DFT results

Calculations on Au3AgCa2Ge2S4Se4 in P2 with TM (remark: doubtful: it includes the strain energy of another functional's geometry) yield a CaAu2GeS2Se2–CaAg2GeS2Se2 mixing energy (C2 endmembers as reference) of 7.643 meV atom⁻¹.
Calculations on AuAgCaGeS2Se2 in C2 with GGA-PBEsol (remark: doubtful: the cell and its end members may not have kept one structure) yield a CaAu2GeS2Se2–CaAg2GeS2Se2 mixing energy (C2 endmembers as reference) of 4.782 meV atom⁻¹.